Calculated properties

DD-r2SCANH with spin-orbit coupling predicts that tetragonal CaMoTeO6 (P-421m) has a calculated VBM–CBM gap of 5.2 eV. PBE0 gives orthorhombic PbSi3O8 (Immm) a calculated VBM–CBM gap of 4.8 eV. DFT (PBEsol) gives rhombohedral Bi4Se3 (R-3m) a density ρ of 8.60 g/cm^3 and a N(E_F) of 0.06 per eV per atom. HSE06+D3 predicts that monoclinic Ga(NH2)F2 (C2/m) has an E_form of -1.5 eV/atom. DFT (PBEsol) predicts that monoclinic Na4Ti3OsO12 (Pc) has a magnetic moment per atom of 0.0 μB per atom. r2SCAN+D4 predicts that orthorhombic GaTeCl (Pnnm) (remark: without LO-TO splitting) has a highest optical phonon frequency at Γ of 372 cm⁻¹. r2SCAN+rVV10 predicts that PbCN2 (C2/m) has a m_h* along the heaviest direction of 16.81 m_e, an energy separation to the next band at the valence band maximum of 0.32 eV, a smallest splitting between the lowest and next conduction bands near the conduction band minimum of 0.69 eV, a smallest separation ΔE_min to the next band for near-edge hole states of 0.08 eV, a m_h* (lightest in-plane direction) of 0.35 m_e and an in-plane hole effective mass anisotropy (max/min) of 6.6. DFT (r2SCAN) gives orthorhombic Ti3In5 (Cmmm) a density ρ of 7.32 g/cm^3, a cohesive energy (E_coh) of 3.47 eV/atom and a N(E_F) of 0.627 per eV per atom.